{"formula": "lead zirconium oxide (PbZrO₃)", "sg": "#74", "case": "Nb replacing Zr, on 1 of 6 sublattice sites", "xc": "DFT-PBEsol", "substitution energy E_sub [eV]": 2.7}
{"formula": "yttrium zirconium nitride (YZr₄N₄)", "sg": "#87", "case": "(001) surface, film thickness 9.1 Å", "xc": "HISS", "calculated VBM–CBM gap [eV]": 0.0}
{"formula": "Y3Ag2Al7", "sg": "C2/m", "case": "Cd substituting for Al (6-fold site), 1 in 21", "xc": "DFT (LDA)", "remark": "doubtful: it includes the strain energy of another functional's geometry", "substitution energy E_sub [eV]": 0.6}
{"formula": "potassium chromium sulfide (KCrS₂)", "sg": "#160", "xc": "MGGAC", "maximum local spin moment [μB]": 3.069, "observed": "KCrS2 (R-3m): ordered moment 3.04 μB (for Cr, powder neutron diffraction)"}
{"formula": "nickel aluminum gallium silicide (Ni₁₈Al₄GaSi)", "sg": "#139", "xc": "TASK", "net magnetic moment μ [Bohr magnetons per atom]": 0.2}
{"formula": "Na3SmBr6", "sg": "R-3", "xc": "MS-B86bl", "net magnetic moment μ [Bohr magnetons per atom]": 0.5}
{"formula": "Mo₆IrCu intermetallic", "sg": "#200", "case": "Li replacing Cu, on 1 of 4 sublattice sites", "xc": "DFT-HSE06", "substitution energy E_sub [eV]": 0.5}
{"formula": "niobium palladium silicide (NbPd₅Si)", "sg": "#65", "xc": "DFT-HSE06", "average DOS within approximately ±0.4 eV of the Fermi level [states/eV per atom]": 0.549}
{"formula": "ordered InSbS₁.₅Te₁.₅", "sg": "#6", "xc": "DFT (LDA)", "average DOS within approximately ±0.2 eV of the Fermi level [states/eV per atom]": 0.238}
{"formula": "Ba5Bi2O2", "sg": "C2/m", "case": "Sn substituting for Bi, 1 in 8", "xc": "DFT-r2SCAN", "cell parameter a [Å]": 14.22, "b [Å]": 5.643, "unit cell dimension c [Å]": 8.118, "relative change in volume per atom [%]": -0.035}
{"formula": "PtAg₅ intermetallic", "sg": "#187", "case": "Cu replacing Ag (site 2 of 3), on 1 of 20 sublattice sites", "xc": "r2SCAN+SOC", "remark": "doubtful", "average DOS within approximately ±0.4 eV of the Fermi level [states/eV per atom]": 0.341}
{"formula": "MgYScPd₃ intermetallic", "sg": "#139", "xc": "DFT-PBEsol", "bulk modulus B_0 [GPa]": 106}
{"formula": "AlAsO4", "sg": "P21", "case": "(100) surface, 13.3 Å film", "xc": "r2SCAN+D4", "remark": "doubtful: a missing or small moment may come from starting with too little spin, or none", "surface energy [J/m2]": 2.2}
{"formula": "Ti₂MoCo intermetallic", "sg": "#123", "case": "Ni replacing Co, on 1 of 8 sublattice sites", "xc": "DFT-PBEsol", "average DOS within approximately ±0.4 eV of the Fermi level [states/eV per atom]": 0.870, "cell spin magnetic moment [μB]": 0.000, "maximum local spin moment [μB]": 0.000}
{"formula": "yttrium scandium oxide (YScO₄)", "sg": "#8", "case": "Ti replacing Y, doped with 12.5% titanium", "xc": "DFT-PBEsol", "cell spin magnetic moment [μB]": 1, "maximum local spin moment [μB]": 0.207}
{"formula": "MoIn₂SbO₈", "sg": "#65", "case": "neutral O vacancy (next to 2 In and 1 Sb), 24-atom supercell", "xc": "DFT (LDA)", "remark": "not the ground state; doubtful", "cell spin magnetic moment [μB]": 0.103, "maximum local spin moment [μB]": 0.052}
{"formula": "Hf₂TiSiGe", "sg": "#8", "xc": "TM", "remark": "doubtful: it includes the strain energy of another functional's geometry", "alloy formation enthalpy from the C2/m parent compounds Hf₂TiSi₂ and Hf₂TiGe₂ [meV per atom]": 0.666}
{"formula": "calcium gold silicide (Ca₅AuSi₂)", "sg": "#69", "case": "Hf replacing Ca (site 2 of 3), on 1 of 20 sublattice sites", "xc": "HISS", "average DOS within approximately ±0.4 eV of the Fermi level [states/eV per atom]": 0.411}
{"formula": "B11 TiAu", "case": "Ca replacing Ti, on 1 of 16 sublattice sites", "xc": "r2SCAN+SOC", "average DOS within approximately ±0.4 eV of the Fermi level [states/eV per atom]": 0.651}
{"formula": "VPt3S2Se6", "case": "sheet", "xc": "DFT-PBEsol", "maximum local spin moment [μB]": 1.079}
{"formula": "strontium titanium oxide (SrTiO₃)", "sg": "#160", "xc": "rigid-ion Morse (force field)", "remark": "doubtful", "G_VRH [GPa]": 96.39, "polycrystalline Young's modulus (Hill) [GPa]": 243.0, "elastic stiffness constant C11 [GPa]": 255.1, "elastic stiffness constant C12 [GPa]": 125.9, "elastic stiffness constant C44 [GPa]": 126.1, "isotropic Poisson ratio (VRH)": 0.260, "observed": "SrTiO3 (Pm-3m): Young's modulus 267 GPa, Poisson's ratio 0.236; SrTiO3 (cubic perovskite, Pm-3m): shear modulus 117 GPa"}
{"formula": "LaIrGa₃ intermetallic", "sg": "#107", "xc": "DFT-PBEsol", "average DOS within approximately ±0.2 eV of the Fermi level [states/eV per atom]": 0.581}
{"formula": "Pd7Cu3", "sg": "C2/m", "case": "neutral H interstitial, 30-atom cell, Pd-rich", "xc": "MACE-MPA-0 (machine-learned potential)", "defect formation enthalpy ΔH_f [eV]": -0.2}
{"formula": "magnesium lanthanum iridium germanide (MgLaIrGe₂)", "sg": "#119", "case": "(100) surface, film thickness 12.5 Å", "xc": "SevenNet-0 (machine-learned potential)", "surface energy [J/m2]": 0.8}